r2SCAN+U run on PbCoPaO5 (space group C2/c) finished: volume = 15.8 Å³ per atom